{"compound": "RbNaZnS2", "space_group": "C2/c", "method": "r²SCAN + SOC", "spin splitting of the valence band [meV]": 0.00, "spin-splitting parameter α of the valence band [eV Å]": 0.00, "spin-splitting energy ΔE (CB) [meV]": 0.00, "CB spin-splitting coefficient α [eV Å]": 0.00}
{"compound": "BiIBr4", "space_group": "C2/c", "method": "r²SCAN + SOC", "spin splitting of the valence band [meV]": 0.00, "spin-splitting parameter α of the valence band [eV Å]": 0.00, "spin-splitting energy ΔE (CB) [meV]": 0.00, "CB spin-splitting coefficient α [eV Å]": 0.00}
{"compound": "C22H28Cl6O2Sn2", "space_group": "P-1", "method": "r²SCAN + SOC", "spin splitting of the valence band [meV]": 0.00, "spin-splitting parameter α of the valence band [eV Å]": 0.00, "spin-splitting energy ΔE (CB) [meV]": 0.00, "CB spin-splitting coefficient α [eV Å]": 0.00}
{"compound": "C6H2ClLi2N9", "space_group": "P1", "method": "r²SCAN + SOC", "spin splitting of the valence band [meV]": 0.00, "spin-splitting energy ΔE (CB) [meV]": 0.00}